Calculated properties

Na₂PtS₂ in Cmc2₁ / r2SCAN+rVV10 / calculated smallest direct gap 1.915 eV